First-principles data

Calculations on P-3m1 ZrTe2(0001) on P-3m1 CaZn2P2(0001) with r2SCAN+rVV10 (remark: this method failed a lab check: work of separation) yield a work of separation of 0.594 J/m².